Simulation summary

Formula	Symmetry	Functional	Result	experiment
C6H8Br2HgN2	P-1	r2SCAN+rVV10	calculated Eg (direct) 3.07 eV; calculated Eg (with SOC) 2.98 eV	-
Ca4BiTe2I	I4/mmm	r2SCAN+rVV10	calculated Eg (direct) 1.30 eV; calculated Eg (with SOC) 0.93 eV	-
Ce(SO4)2·4H2O	Fddd, #70	r2SCAN+rVV10	calculated Eg (direct) 1.47 eV	-
CuZnGe2O6	C2/c, #15	r2SCAN+U	calculated Eg (direct) 2.34 eV	-
Ra3CoO5	I4/mcm, #140	HSE06	calculated Eg (direct) 1.98 eV; calculated Eg (with SOC) 1.88 eV	-
BaCu2S2	I4/mmm	HSE06	calculated Eg (direct) 1.45 eV; calculated Eg (with SOC) 1.44 eV	BaCu2S2 (α, Pnma): band gap 2.3 eV
La2B2C3	C2/m	r2SCAN	calculated Eg (direct) 0.08 eV	-
La3MgGaSe7	P63	HSE06	calculated Eg (direct) 3.06 eV; calculated Eg (with SOC) 2.66 eV; calculated smallest same-k valence-to-conduction gap with SOC 2.96 eV	-
NaBe2GaF8	C2/m, #12	r2SCAN	calculated Eg (direct) 6.64 eV	-
Ca2AgWO6	P21/c, #14	HSE06	calculated Eg (direct) 1.60 eV; calculated Eg (with SOC) 1.51 eV	-
Fr2LiLaI6	Fm-3m	HSE06	calculated Eg (direct) 4.07 eV; calculated Eg (with SOC) 3.82 eV; calculated smallest same-k valence-to-conduction gap with SOC 3.82 eV	-
NaSrLaF6	P3, #143	HSE06	calculated Eg (direct) 9.47 eV; calculated Eg (with SOC) 9.41 eV	-